Calculated properties

Zr2W3B3 (Cmcm, orthorhombic); DFT (r2SCAN); total magnetic moment per atom 0.0 μB/atom
TiTaCr (Cmmm); DFT (r2SCAN); maximum magnetic moment on an individual atom 2.71 μB; saturation magnetization 0.18 T; absolute value of the spin polarization at EF 10 %
Ti3BO (Cmcm, orthorhombic); DFT (r2SCAN); total magnetic moment per atom 0.0 μB/atom
CrTeI (Pmmn); hybrid DFT (HSE06); calculated energy band gap 0.0 eV
Cu3GaO3 (P-1, triclinic); DFT (r2SCAN); ρ_calc 6.22 g/cm³; decomposition energy (negative if stable) 140 meV/atom; cohesion energy 4.24 eV atom⁻¹
ZnSnP2 (P-42c); DFT (r2SCAN); total magnetic moment per atom 0.0 μB/atom
Cu2FeRh3O7 (R3m, rhombohedral); r2SCAN+U; volume 11 A^3/atom
Mn3Te4 (Cmmm, orthorhombic); DFT (r2SCAN); decomposition energy (negative if stable) 52 meV/atom; electronic DOS g(EF) 0.33 per eV per atom
ZnBe2Te3 (C2); r2SCAN+rVV10; ρ_calc 5.33 g/cm³; decomposition energy (negative if stable) 10 meV/atom; cohesion energy 3.30 eV atom⁻¹
boron trioxide (B2O3) (Cc, monoclinic); DFT (r2SCAN); total magnetic moment per atom 0.0 μB/atom
Mn9CoGe4 (I222); DFT (r2SCAN); volume 14 A^3/atom
Ca5CAs2 (C2/m, monoclinic); DFT (r2SCAN) (remark: the magnetic order is undecided); maximum magnetic moment on an individual atom 0.06 μB; saturation magnetization 0.01 T; absolute value of the spin polarization at EF 22 %
BaAg2Se2 (I41/amd, tetragonal); DFT (r2SCAN); volume 30 A^3/atom
PaNi (P21/m, monoclinic); DFT (r2SCAN); calculated energy band gap 0.0 eV
FeTiO3F (P21, monoclinic); r2SCAN+U; ΔEf -2.7 eV atom⁻¹
NaSr11Ti8V4N24 (P4mm); DFT (PBEsol) (remark: the magnetic order is undecided); maximum magnetic moment on an individual atom 0.25 μB; saturation magnetization 0.00 T; absolute value of the spin polarization at EF 0.00 %; energetic preference for ferromagnetism over the lowest-lying alternative ordering -4 meV per magnetic atom